First-principles data

YTe7S16 (space group R-3m) | HSE06+D3 | density 4.45 g/cm³ | energy above competing phases 172 meV/atom
LaCu2 (space group P6/mmm) | r2SCAN | density 7.13 g/cm³ | cohesive energy 4.10 eV/atom | states at Fermi level 0.575 per eV per atom
MgSbF5 (space group P2_1/c) | r2SCAN+rVV10 | density 4.27 g/cm³ | energy above competing phases 38 meV/atom | cohesive energy 4.35 eV/atom
Sr3InP3 (space group Pnma) | r2SCAN+rVV10 | density 4.08 g/cm³ | energy above competing phases -29 meV/atom | cohesive energy 3.90 eV/atom; vs measured: density = 4.06 g/cm³ (orthorhombic, X-ray density)
SrYAgSe3 (space group Cmcm) | r2SCAN | density 5.60 g/cm³ | energy above competing phases 13 meV/atom | cohesive energy 4.47 eV/atom
BaAg4 (space group C2/m) | r2SCAN | density 7.55 g/cm³ | energy above competing phases 34 meV/atom | states at Fermi level 0.23 per eV per atom
KLaSiO4 (space group P2_1/c), NM calculation | r2SCAN | density 4.61 g/cm³ | cohesive energy 6.17 eV/atom
Ru3Rh (space group P6_3/mmc) | r2SCAN | density 12.46 g/cm³ | energy above competing phases 12 meV/atom | cohesive energy 6.08 eV/atom | states at Fermi level 0.85 per eV per atom
langasite-type La3Zn3Ge2SbO14 | r2SCAN | density 5.83 g/cm³ | energy above competing phases 3 meV/atom | cohesive energy 5.32 eV/atom
GaGe2Sb (space group I-42d) | r2SCAN+rVV10 | density 5.44 g/cm³ | energy above competing phases 111 meV/atom | cohesive energy 3.48 eV/atom
Nb8Rh23Al (space group P4/mmm) | r2SCAN | density 11.24 g/cm³ | energy above competing phases 18 meV/atom | cohesive energy 6.23 eV/atom | states at Fermi level 0.53 per eV per atom
Ca4PdO6 (space group R-3c) | r2SCAN | density 4.33 g/cm³ | energy above competing phases -2 meV/atom | cohesive energy 5.22 eV/atom
Al7ZrTa16O48 (space group Fmmm) | r2SCAN | density 8.35 g/cm³ | energy above competing phases 50 meV/atom | cohesive energy 7.15 eV/atom
Sr6Sn2O (space group P2_1/c) | r2SCAN+rVV10 | density 4.46 g/cm³ | energy above competing phases 67 meV/atom | cohesive energy 3.54 eV/atom
tungsten hexaazide (space group P-3) | r2SCAN+rVV10 | density 2.68 g/cm³ | energy above competing phases 672 meV/atom | cohesive energy 4.44 eV/atom
Ca3Bi4 (space group I-43d) | r2SCAN+rVV10 | density 7.11 g/cm³ | energy above competing phases 210 meV/atom | cohesive energy 3.00 eV/atom | states at Fermi level 0.67 per eV per atom
Zr3PbC (space group Pm-3m) | r2SCAN+rVV10 | density 8.55 g/cm³ | energy above competing phases 175 meV/atom | cohesive energy 6.28 eV/atom | states at Fermi level 0.62 per eV per atom
Sm3Hg5Cd (space group P6_3/mcm) | r2SCAN | density 11.59 g/cm³ | energy above competing phases 11 meV/atom | states at Fermi level 0.55 per eV per atom
Dy2FeSbO7 (space group Imma) | r2SCAN+U | density 7.63 g/cm³ | energy above competing phases -2 meV/atom
Zn3Al2S6 (space group R3) | r2SCAN | density 3.23 g/cm³ | energy above competing phases 25 meV/atom | cohesive energy 3.75 eV/atom
Rb2ZnGeTe4 (space group I-42m) | r2SCAN | density 4.90 g/cm³ | energy above competing phases 6 meV/atom | cohesive energy 2.72 eV/atom
chalcopyrite LiInSe2 (space group I-42d) | r2SCAN+rVV10 | density 4.49 g/cm³ | energy above competing phases -55 meV/atom | cohesive energy 3.44 eV/atom; vs measured: LiInSe2 (orthorhombic, Pna21): density = 4.47 g/cm³
Na2SnSe3 (space group P21/c) | r2SCAN | density 3.91 g/cm³ | energy above competing phases 11 meV/atom | cohesive energy 3.10 eV/atom; vs measured: Na2SnSe3 (orthorhombic): density = 3.86 g/cm³ (single crystal, calculated from X-ray cell)
Bi5S7 (space group C2/m) | r2SCAN | density 6.65 g/cm³ | energy above competing phases 68 meV/atom | cohesive energy 3.02 eV/atom | states at Fermi level 0.35 per eV per atom